compound	case	theory	remark	result
hexagonal lanthanum sesquioxide	tungsten at the lanthanum position	hybrid DFT (HSE06)	-	emission width at 300 K (hole capture at charge +2) 0.71 eV
rock-salt zirconium(III) nitride	dilute fluorine at the nitrogen position	DFT (r2SCAN)	with a chemical potential of -3.43 eV for the replaced atom	heat of solution from its element -3.29 eV